{"formula": "MnRhP", "sg": "Pnma", "case": "(001) surface, 10.5 Å film", "xc": "HSE06", "magnetic moment per atom [μB per atom]": 1.2}
{"formula": "HfCo6Ga5 intermetallic", "sg": "Cmmm", "case": "(0 1 0) surface plane, 6.1 Å thin film", "xc": "HSE06", "magnetic moment per atom [μB per atom]": 0.7}
{"formula": "Ir3Co", "case": "(100) film, about 8 Å thick, with Fe for the outermost Co", "xc": "r²SCAN", "remark": "doubtful", "magnetic moment per atom [μB per atom]": 0.9}
{"formula": "Co2NiGa3 intermetallic", "sg": "P4/mmm", "case": "(1 1 0) surface plane, 7.9 Å thin film", "xc": "HSE06", "magnetic moment per atom [μB per atom]": 0.5}